DFT results

We ran r²SCAN on a TaCoNi(100) slab in I4mm (6.2 Å thick film) and found that its density of states within about 0.2 eV of the Fermi energy is 0.660 states/eV per atom, its spin polarisation in the vicinity of the Fermi level is 24.56 % and its largest local magnetic moment (spin contribution) is 1.413 μ_B.
We ran PBEsol on Pb4CdSe2Te3 in Cm and found that its a is 7.628 Å, its unit cell dimension b is 4.399 Å and its lattice parameter c is 18.05 Å.
When N substituting for S in Pd3AgS4 in P42/m (1 in 16) is calculated with r²SCAN (remark: doubtful), the substitutional energy is 3.25 eV.
We ran r²SCAN on neutral Co_Fe (next to 4 Fe, 4 Mn and 4 Ni) in MnFe4CoNi2 in P2/m (32-atom host supercell) and found that its density of states within about 0.4 eV of the Fermi energy is 0.843 states/eV per atom, its spin polarisation in the vicinity of the Fermi level is -53.48 %, its net spin magnetic moment per cell is 66.46 μ_B and its largest local magnetic moment (spin contribution) is 3.032 μ_B.
We ran r²SCAN on neutral Va_Co in Ru2RhCoAl4 in R-3m (32-atom host supercell) and found that its density of states within about 0.4 eV of the Fermi energy is 0.384 states/eV per atom.
We ran MS1 on Tl6SBr4 in P4/mnc and found that its calculated largest spacing between adjacent energy levels near the Fermi level is 1.921 eV and its calculated HOMO-LUMO gap is 1.921 eV.
We ran rev-vdW-DF2 on neutral Te_i in Hf3Sn2Se5Te5 in P1 (30-atom cell, chemical potentials of the pure elements) (remark: doubtful: it includes the strain energy of another functional's geometry) and found that its formation enthalpy is 0.99 eV.
When Sc_Hf in HfPtGa in P-62c (site fraction 1/12) is calculated with r²SCAN, the substitutional energy is -0.46 eV.
We ran HSE06 on neutral Va_Cs in CsAgZrF6 in P312 (54-atom host supercell) and found that its calculated largest spacing between adjacent energy levels near the Fermi level is 5.277 eV, its calculated HOMO-LUMO gap is 0.000 eV, its net spin magnetic moment per cell is 1 μ_B and its largest local magnetic moment (spin contribution) is 0.130 μ_B.
We ran PBEsol on a Zr2TiGa2(101) slab in P4/mbm (8.3 Å thick film) and found that its magnetic moment per atom is 0.05 μB per atom.
We ran optPBE-vdW on Pt_Pd (site 1 of 2) in Pd2In in Pnma (site fraction 1/16) (remark: doubtful: it includes the strain energy of another functional's geometry) and found that its substitutional energy is 0.12 eV.
We ran rVV10 on B substituting for Se in β-InSe in P63/mmc (1 in 16) and found that its net spin magnetic moment per cell is 1 μ_B and its largest local magnetic moment (spin contribution) is 0.197 μ_B.
When Cr_Ir in CoSb2-type IrN2 (site fraction 1/16) is calculated with MACE-MPA-0 (machine-learned potential) (remark: doubtful), the substitutional energy is -1.83 eV.
When Hg_Cd in CdZn4SeTe4 in Cm (site fraction 1/5) is calculated with HSE06, the calculated largest spacing between adjacent energy levels near the Fermi level is 1.809 eV and the calculated HOMO-LUMO gap is 1.809 eV.
When Fe_Ga (site 3 of 4) in Ga4Al3P2As5 in R3m (site fraction 1/12) is calculated with HSE06 (remark: doubtful: the moment doesn't fit the electron count, so bands are partly filled on this k-mesh), the calculated largest spacing between adjacent energy levels near the Fermi level is 0.967 eV, the calculated HOMO-LUMO gap is 0.000 eV, the net spin magnetic moment per cell is 3.5 μ_B and the largest local magnetic moment (spin contribution) is 3.450 μ_B.
We ran r²SCAN+D3(BJ) on TiPt2S5Se in P3m1 and found that its a is 3.525 Å and its lattice parameter c is 16.24 Å.
When a neutral Si-on-Ti antisite (site 2 of 4) in Ti4RuNi3Si4 in Pm (24-atom cell) is calculated with r²SCAN, the density of states within about 0.4 eV of the Fermi energy is 0.580 states/eV per atom.
When a neutral Rh vacancy in Mg2RhAu in P4/mmm (32-atom cell) is calculated with mBEEF, the density of states within about 0.4 eV of the Fermi energy is 0.295 states/eV per atom.
We ran SevenNet-0 (machine-learned potential) on NaLiZnSe2 in C2/m and found that its frequency of the lowest Γ-point optical mode (negative values denote imaginary frequencies) is 50.49 cm-1.
When a BaAg2SiSe2Te2(110) slab in Fmm2 (3.6 Å thick film) is calculated with PBEsol+SOC, the calculated Eg (direct) is 1.780 eV.
We ran r²SCANh on C_O (5-fold site) in Cd2SnO4 in Pbam (site fraction 1/16) and found that its calculated largest spacing between adjacent energy levels near the Fermi level is 1.194 eV, its calculated HOMO-LUMO gap is 1.194 eV, its net spin magnetic moment per cell is 2 μ_B and its largest local magnetic moment (spin contribution) is 0.703 μ_B.
When an Ag4CuIn(11-20) slab in P3m1 (7.3 Å thick film) is calculated with HSE12, the calculated energy gap is 0.00 eV.
We ran r²SCAN+D3(BJ) on neutral Mo_Cl (site 3 of 3) in MoS2Cl3 in P21/c (24-atom host supercell) (remark: doubtful) and found that its net spin magnetic moment per cell is 0.333 μ_B and its largest local magnetic moment (spin contribution) is 0.962 μ_B.
We ran PBEsol on neutral H_i in CdZn3Te4 in P-4m2 (32-atom cell, chemical potentials of the pure elements) and found that its formation enthalpy is 1.75 eV.
We ran LDA on Pt2Pd2Ni5 in C2/m and found that its calculated energy gap is 0.00 eV.
When a CuIn2Sn2(110) slab in C2/c (11.2 Å thick film) is calculated with vdW-DF3-opt2, the workfunction is 4.27 eV.
We ran SCAN on the (010) surface of Ge5Si in P21/m (4.0 Å film, hydrogen-capped) (remark: doubtful: it includes the strain energy of another functional's geometry) and found that its excess energy per unit surface area vs. the bulk and free H2 molecules is 0.309 J/m^2.
When K substituting for Sr (site 3 of 3) in Sr3Sc4O9 in R3 (1 in 6) is calculated with TM (remark: doubtful: it includes the strain energy of another functional's geometry), the substitutional energy is 4.12 eV.
We ran HSE06+D3(BJ) on ZrSnSSe3 in Pmn21 and found that its calculated Eg (direct) is 0.944 eV.
When K2MgCoH6 in P-3 is calculated with r²SCAN, the density of states within about 0.4 eV of the Fermi energy is 0.280 states/eV per atom.
We ran HSE06 on neutral Cd_i in Cd4Hg3Te7 in Imm2 (28-atom cell, chemical potentials of the pure elements) (remark: doubtful: it includes the strain energy of another functional's geometry) and found that its formation enthalpy is 1.21 eV.
When an Y2ZrAs3(100) slab in I4/mmm (8.0 Å thick film) is calculated with HSE06, the workfunction is 3.63 eV.